crystal & space group & theory & result \\
\hline
tetragonal HfNi6Al & #123 & r²SCAN & Vzz at the Hf nucleus 2.41 ×10²¹ V/m²; η of the EFG at Hf 0.00; Hf quadrupolar coupling constant CQ (absolute value) 197 MHz; highest ν_NQR(Hf) 42.1 MHz; Vzz at the Al nucleus -0.16 ×10²¹ V/m²; η of the EFG at Al 0.00 \\
monoclinic Sr3ScSb3 & #14 & r2SCAN+rVV10 & E above hull 8 meV atom⁻¹; E_coh per atom 3.85 eV atom⁻¹; D_calc 4.45 g/cm^3; DFT+SOC formation energy -1.218 eV atom⁻¹ \\
orthorhombic Mn5CuAl6 & #65 & r²SCAN & average QTAIM charge of Mn -0.51 e; average QTAIM charge of Cu -1.12 e; average QTAIM charge of Al 0.61 e \\
cubic La6FeBi2 & #225 & r2SCAN+rVV10 & density of electronic states at εF 0.59 per eV per atom \\
wurtzite magnesium telluride & - & r2SCAN+rVV10 & average volume of magnesium atoms by Bader partitioning 7.6 Å^3; average volume of tellurium atoms by Bader partitioning 59.2 Å^3 \\
CsRb2Ga9 & I-4m2 & r²SCAN & average volume per atom 25.1 Å^3/atom \\
triclinic LiCa2HgF8 & #2 & r²SCAN & Li–F nearest-neighbor distance 1.98 Å; Hg–F nearest-neighbor distance 2.07 Å; Ca–F nearest-neighbor distance 2.23 Å \\
orthorhombic Sr2IrSi3 & #69 & r²SCAN & single-crystal elastic constant C44 31.6 GPa; single-crystal elastic constant C55 54.5 GPa; single-crystal elastic constant C66 32.0 GPa \\